| Crystal | Symmetry | System | Functional | Remark | Result |
|---|---|---|---|---|---|
| NaCl-type AlN with O substituting 12.5% of the anions, charge-balanced by vacancies on 4.17% of the cation sites | - | fully relaxed Al46N42O6 supercell | r2SCAN+rVV10 | this method missed its lab check | energy relative to the wurtzite phase 259.1 meV per formula unit |
| gaseous TiCl3(StBu)⁺ | - | doublet, cation of: (tert-butanethiolato)trichlorotitanium | ωB97X-D3(BJ) | the ion is at best metastable | zero-point energy 3.498 eV |
| clean Ru(0001) surface | - | reaction RuCpEt(CO)2 → Ru(C5H5)Et(CO)* + CO* (RuCpEt(CO)2 = dicarbonyl(cyclopentadienyl)(ethyl)ruthenium) at a full inhibitor layer of acetylacetone (enol) (bound by Hacac → C5H7O2* + ½ H2; 2.5 per nm²), 1.57 nm² supercell | optB88-vdW//r2SCAN+rVV10 | not checked against measurements; from a constrained structure, not a true saddle; the inhibitors move aside, over an unknown barrier | transition-state energy (relative to the separated reactants) 0.59 eV; activation barrier (from the adsorbed state) 1.53 eV; shift of the transition-state energy by the inhibitor (inhibited less uninhibited surface, each at its best site) 3.15 eV |
| clean Pt(111) surface | - | reaction Mo(PhEt)2 → C16H19Mo* + H* (by C-H scission; Mo(PhEt)2 = bis(ethylbenzene)molybdenum), 1.07 nm² supercell | RPBE//r2SCAN+rVV10 | not checked against measurements; a structure isn't fully relaxed; its electronic state is in doubt | reaction energy (from the separated reactants to the adsorbed products, with the surface annealed) 0.97 eV |
| P-substituted Si3Ge (P-4m2 host, 2.08% P occupancy of the Si sites, 7.5×10²⁰ dopants per cm³) | - | ordered alloy, periodic array of neutral dopants, site beside 4 Si, at the undoped r2SCAN lattice, a competing form, moved to the site beside 2 Si and 2 Ge, site symmetry mm2 | r2SCAN | not checked against measurements | energy relative to the preferred form with site symmetry -42m 0.020 eV; mean nearest-neighbor distance of P 2.380 Å; shortest nearest-neighbor distance of P 2.344 Å; longest nearest-neighbor distance of P 2.417 Å; displacement of P from the lattice site 0.01 Å |
| the gas-phase reaction BiH2(NEtMe) → BiH + HNEtMe | - | - | transition-state theory on ωB97M-V//PBE0-D3(BJ) | not checked against measurements; the products need a change of spin | log10 of the high-pressure rate constant in s⁻¹ (200 °C) -2.4; log10 of the high-pressure rate constant in s⁻¹ (300 °C) 0.3; log10 of the high-pressure rate constant in s⁻¹ (400 °C) 2.3 |
| Zn–Ag pair (neutral atoms, isolated) | - | head-on approach along the lowest potential curve found, at the stated c.m. energy | scalar-relativistic ωB97M-V | not checked against measurements | distance of closest approach (at 1 eV) 2.014 Å; distance of closest approach (at 3 eV) 1.844 Å; distance of closest approach (at 10 eV) 1.606 Å; distance of closest approach (at 30 eV) 1.368 Å; distance of closest approach (at 100 eV) 1.103 Å; distance of closest approach (at 300 eV) 0.856 Å |
| amorphous HfO2 with 6.7 OH per nm² | - | reaction [C4H10N]* + HfCp(NMe2)3 → NMe2* + [C4H10N]Hf(C5H5)(NMe2)2 (HfCp(NMe2)3 = (cyclopentadienyl)tris(dimethylamido)hafnium) at a full inhibitor layer of butylamine (bound by BuNH2 + OH* → C4H10N* + H2O; 4.2 per nm²), less one molecule per cell,, 1.19 nm² cell | optB88-vdW//r2SCAN+rVV10 | not checked against measurements; from a constrained structure, not a true saddle; one patch of a glass that a learned potential made; the constraint may raise the top | transition-state energy (relative to the separated reactants) 0.24 eV; activation barrier (from the adsorbed state) 1.32 eV |
| InGaZnO4 in the amorphous state | - | Ga atom (bonded to 5 O; to 4 O without the defect; 3.90 Å from the defect) at interstitial H (charge -1; as H on metal; nearest metals Ga at 1.7 Å, Zn at 1.8 Å, Ga at 2.9 Å, Zn at 2.9 Å and Ga at 3.2 Å) | HSE06 on r2SCAN geometries | such values missed their lab check; a learned potential made the glass; usually not the lowest form at this charge | quadrupole coupling C_Q of ⁷¹Ga 27.6 MHz |
| CaTiO3 perovskite | - | (001) film at +3% biaxial strain, space group Pmn21, pseudocubic axes a ≤ b | PBEsol | not checked against measurements; the cell is polar, so this may be a frozen ferroelectric's response | ionic polarization from formal charges 26.3 μC/cm² |
| amorphous SiO2/monolayer MoS2 stack | - | O atom (bonded to 2 Si at 1.62 to 1.63 Å with an angle of 132°; 7.5 Å into the amorphous SiO2 from the interface) in a stack | HSE06 ΔSCF on HSE06+D3(BJ) geometries | atoms' shifts narrowly missed their lab check; one small model of the interface | core-level O 1s binding-energy shift (relative to the mean line inside the amorphous SiO2) 0.14 eV |
| ZrSi2 | Cmcm | Pt on Si's site, the 4c Si site whose nearest neighbor is Si at 2.39 Å | r2SCAN | - | relaxation volume (216-site supercell) 6.6 Å³; distance from the defect atom to the nearest Si atom 2.33 Å; Bader charge of the Pt defect atom -2.03 e |
| gas-phase EI fragmentation MoHF2 + e⁻ → [MoF2]⁺ + H + 2e⁻ | - | - | CCSD(T)//ωB97X-D3(BJ) | not checked against measurements | thermochemical threshold energy at 0 K 11.52 eV |
| SiO2/relaxed Si0.25Ge0.75(001) | - | Ge atom (bonded to 1 Si at 2.40 Å and 3 Ge at 2.44 to 2.45 Å; 9.0 Å into the Si0.25Ge0.75 from the interface) in a stack | HSE06 | one small model of the interface; the alloy is an ordered stand-in | intrinsic-atomic-orbital (IAO) charge of Ge (ground state) -0.02 e |
| a-Al2O3 with a surface OH coverage of 7.2 per nm² | - | reaction O-H* + BCl3 → O-BCl2* + HCl, lateral cell area 1.11 nm², under 10 Pa of gas | transition-state theory on r2SCAN+rVV10 | not checked against measurements; one patch of a glass that a learned potential made; other bonds change too; the slab has a lower form; with estimated vibrations | Arrhenius activation energy of desorption of the gaseous product (250 °C) 0.47 eV; log10 of the prefactor of desorption of the gaseous product in s⁻¹ (250 °C) 15.4; log10 of the rate constant of desorption of the gaseous product in s⁻¹ (250 °C) 10.8 |
| zinc oxide | - | Hf_Zn, +2 charge state, 1 × 10²⁰ defects per cm³, excluding scattering by free carriers, isotropic average | PBEsol (partly with r2SCAN force constants) + T-matrix and Boltzmann transport | the same calculation in r2SCAN missed its lab check on dopants that give free carriers; the defect's scattering is probably a little low; the change in the bonds probably reaches beyond the atoms calculated | reduction of the lattice thermal conductivity at 300 K 47 %; added thermal resistivity at 300 K 19 m K/kW |
| 4H-silicon carbide | - | Ta_Si, k configuration on the Si sublattice, M(q = +1) = 0 μ_B, M(q = 0) = 1 μ_B | r2SCAN | from an extrapolated curve; such barriers missed their lab check, and real ones can be far lower | classical capture barrier from the configuration-coordinate curves (electron capture at charge +1) 0.02 eV |
| clean Cu(111) surface | - | Fe atom (in C4FeO4; bonded to 4 C, and to 3 Cu of the surface) of reacted Fe(CO)5 (split into C4FeO4 (on Cu) and CO (on Cu)), surface coverage 1.14 nm⁻² | r2SCAN ΔSCF on r2SCAN+rVV10 geometries | its lab check passed, but had no case like this; its calibration, in a metal, may not carry over; other products may be lower; less sure for a transition metal in a compound | core-level Fe 2p3/2 binding energy (from the Fermi level, calibrated to one measured line) 707.96 eV |
| adlayer of Cp on Si-terminated C54-TiSi2(111) | - | surface cell area 1.36 nm² | rev-vdW-DF2 | not checked against measurements; the surface itself rearranges | mean formation energy per adsorbate (0.7 per nm², against CH4(g) and H2(g)) 5.29 eV; mean formation energy per adsorbate (5.1 per nm², against CH4(g) and H2(g)) 6.08 eV |
| amorphous In-Ga-Zn oxide (In:Ga:Zn = 4:2:3) | - | O atom (bonded to 1 In, 2 Ga and 1 Zn; 2.95 Å from the defect) at interstitial H (charge -1; as a hydroxyl; nearest metals Ga at 2.4 Å, Zn at 2.6 Å, Zn at 2.8 Å, In at 2.9 Å and Ga at 3.0 Å) | r2SCAN | such values missed their lab check; a learned potential made the glass; metals trap two of the electrons, and in HSE06 such forms are almost never as stable as charge +1; the sign means little, as η is near 1 | quadrupole coupling C_Q of ¹⁷O 2.95 MHz; field-gradient asymmetry η 0.98 |
| Ta | Im-3m | Cl trapped at a vacancy | PBEsol on rescaled r2SCAN geometries | not checked against measurements | log10 of the vacancies per host atom needed to trap half of the Cl (100 °C) -46.1; log10 of the vacancies per host atom needed to trap half of the Cl (400 °C) -25.9; log10 of the vacancies per host atom needed to trap half of the Cl (800 °C) -16.6 |
| gas-phase reaction WEt5 → WHEt4 + C2H4 | - | - | ωB97M(2)//PBE0-D3(BJ) | not checked against measurements | activation enthalpy at 298 K (one step) 88.1 kJ/mol |
| freestanding (110)-oriented tetragonal Hf0.5Zr0.5O2 (P42/nmc) thin film with a thickness of 2 cation layers | - | 2 H2O adsorbed on each side of the slab per 26 Å² cell, Hf and Zr on alternating planes, indexed to a 3.6 × 3.6 × 5.2 Å bulk cell | PBEsol on r2SCAN+rVV10 geometries | the same calculation in r2SCAN+rVV10 missed its lab check; the bare film was held to its symmetry | energy change from the bare film (per H2O taken up, negative if favorable) -2.609 eV |
| Si–Rb pair (neutral atoms, isolated) | - | lowest electronic state found, relative to the separated-atom limit | scalar-relativistic r2SCAN | not checked against measurements | interaction energy (1.1 Å apart) 77.24 eV; interaction energy (1.2 Å apart) 52.67 eV; interaction energy (1.3 Å apart) 35.78 eV; interaction energy (1.4 Å apart) 24.35 eV; interaction energy (1.5 Å apart) 16.65 eV; interaction energy (1.6 Å apart) 11.45 eV |